{"compound": "amorphous SiO2 with 4.1 OH per nm²", "system": "band of the Si-O stretch of OH bonded to Si (mixed with the motion of the slab's own bonds; bend of OH bonded to Si; the lower in wavenumber of 2 such; one mode per cell) at the reacting site after the step O-H* + SiH3(NiPr2) → O-SiH3* + HNiPr2, 1.5 nm² cell", "method": "DFT (PBEsol)", "remark": "not checked against measurements; one small patch, and a learned potential made the glass; the product may have lower forms", "IR band intensity per simulation cell (electric field along the surface normal) [km/mol]": 7.5}
{"compound": "bare Si(001)-2×1", "system": "band of the antisymmetric Si-C stretch of C bonded to four Si (mixed with the motion of the slab's own bonds; twist of SiH2 bonded to C and Si; one mode per cell) at the reacting site after the step Si2H6(g) → Si2H5* + H* (at the two atoms of one dimer (bare Si and bare C)), 2.4 nm² cell", "method": "DFT (PBEsol)", "remark": "not checked against measurements; the product may have lower forms; less sure, as it couples to atoms that were held; rough, from few k-points", "absolute IR intensity A per cell (E ∥ surface, both directions summed) [km/mol]": 350}